Task: estimate the PET-OMat-S (machine-learned potential) result for NiPRe (space group P-62m, hexagonal).
Answer: cell volume per atom 12.1 Å³/atom

Task: estimate the GGA-PBE result for BrLaS4Sc2 (space group P4/mmm, tetragonal) (strained +1.5% in shear between [001] and [100]).
Answer: effective mass of electrons 0.73 m_e

Q: What does DFT-LDA give for AlCl3 (space group R-3c, rhombohedral)?
A: The Hill shear modulus is 39.46 GPa, the Hill Young's modulus EH is 95.10 GPa, the elastic stiffness c11 is 95.21 GPa, the elastic stiffness c12 is 19.48 GPa and the elastic stiffness c13 is 35.12 GPa.

Q: What does GLLB-SC give for Si4Sn (space group Cm, monoclinic) (-1% (010) biaxial strain) (remark: doubtful: the k-points may have missed a band edge, or a crossing of bands)?
A: The theoretical VBM–CBM gap is 0.61 eV.